Calculated properties

- C_Si + H near the 4H-SiC/SiO₂ interface (polar faces), 4H-SiC(0001̄) C-face/SiO₂, interface no. 2, 6.4 Å on the semiconductor side: HSE06 (remark: one site in one model; the passivant doesn't stay bonded at the defect; this method missed its lab check) Fermi level above the 4H-SiC VBM at which charge states +1 and 0 have equal formation energy 1.51 eV, Fermi level above the 4H-SiC VBM at which charge states 0 and -1 have equal formation energy 2.65 eV